Computed values

When the (100) surface plane of Na2LiTe3 [Cmcm, no. 63] (d_slab = 21.1 Å) is calculated with DFT-PBE, the electronic density of states near the Fermi level (within about 0.2 eV) is 0.376 states/eV per atom. We ran DFT-PBE on the (100) surface of Li3Mg2 [C2/m] (7.2 Å film) and found that its computed E_gap is 0.00 eV. When a neutral Zn vacancy in Mg4ZnO5 [R-3m] (40-atom cell) is calculated with DFT-r2SCAN, the computed largest Eg near the Fermi energy is 4.504 eV and the computed occupied-unoccupied gap is 0.000 eV. When the (110) surface of TiNbSi4 [F222] (6.2 Å film) is calculated with r2SCAN+SOC, the electron work function is 4.20 eV.